First-principles data

HSE06 hybrid DFT gives V2Zn2BaO8 (P-3) a calculated E_g of 5.32 eV.